First-principles data

With r2SCAN + Landauer transport, we obtain for a junction of two Cu3Au-type Al3Sc(111) electrodes separated by a layer of O with an areal density of 8.1 atoms nm⁻² (listed from the bottom up, close-packed rows parallel, the two leads aligned) (remark: this method missed its lab check on sharp joins of pure metals; an idealized interface; a lower structure may exist) a specific resistance of 2.27 fΩ m², a mean electron reflection probability of 55.0 % and a Landauer conductance per area of 0.2428 ×10¹⁵ S/m².
With PBEsol + Landauer transport, we obtain for the Σ9 (221)/[1-10] symmetrical tilt grain boundary of fcc copper (remark: the same calculation in r2SCAN missed its lab check) a specific resistance of 0.245 fΩ m², a mean electron reflection probability of 21.9 % and a Landauer conductance per area of 0.8912 ×10¹⁵ S/m².
Calculations on the fcc Rh(001)/O/fcc Rh(001) junction with 6.9 O atoms per nm² (listed from the bottom up, close-packed rows parallel) with r2SCAN + Landauer transport (remark: this method missed its lab check on sharp joins of pure metals; an idealized interface; a lower structure may exist) yield a specific resistance of 0.314 fΩ m², a mean electron reflection probability of 42.7 % and a Landauer conductance per area of 1.357 ×10¹⁵ S/m².
Calculations on two MnP-type NiSi(010) electrodes joined by 12.3 C atoms per nm² (listed from the bottom up, close-packed rows parallel) with PBEsol + Landauer transport (remark: the same calculation in r2SCAN missed its lab check on sharp joins of pure metals; an idealized interface; a lower structure may exist) yield a specific resistance of 2.08 fΩ m², a mean electron reflection probability of 54.2 % and a Landauer conductance per area of 0.2607 ×10¹⁵ S/m².
With PBEsol + Landauer transport, we obtain for the asymmetric 75° grain boundary (1 -4 2)/(-1 0 6) in L10 TiAl (remark: the same calculation in r2SCAN missed its lab check on pure metals' clean boundaries; a form of nearly equal energy has another resistance; without spin, though a magnetic state lies lower) a specific resistance of 2.23 fΩ m², a mean electron reflection probability (incident from the (1 -4 2) grain) of 67.2 %, a mean electron reflection probability (incident from the (-1 0 6) grain) of 61.9 % and a Landauer conductance per area of 0.2894 ×10¹⁵ S/m².
Calculations on the Σ35 (513)[11-2] symmetric tilt grain boundary in fluorite NiSi2 with LAK + Landauer transport (remark: the same calculation in r2SCAN missed its lab check on pure metals' clean boundaries; a lower structure may exist) yield a specific resistance of 4.21 fΩ m², a mean electron reflection probability of 68.8 % and a Landauer conductance per area of 0.1636 ×10¹⁵ S/m².
Calculations on the fcc Rh(111) / CsCl-type RhAl(110) junction (listed from the bottom up, matched at 10:5 surface cells, strained by up to 2.4%, close-packed rows parallel) with LAK + Landauer transport (remark: the same calculation in r2SCAN missed its lab check on sharp joins of pure metals; an idealized interface) yield a specific resistance of 2.40 fΩ m², a mean electron reflection probability (incident from the lower Rh) of 88.6 %, a mean electron reflection probability (incident from the upper RhAl) of 34.3 % and a Landauer conductance per area of 0.2556 ×10¹⁵ S/m².
With LAK + Landauer transport, we obtain for the Σ19 (331)[1-10] symmetric tilt grain boundary in bcc Ta (remark: the same calculation in r2SCAN missed its lab check; may depend on the cell's size) a specific resistance of 0.905 fΩ m², a mean electron reflection probability of 59.6 % and a Landauer conductance per area of 0.6586 ×10¹⁵ S/m².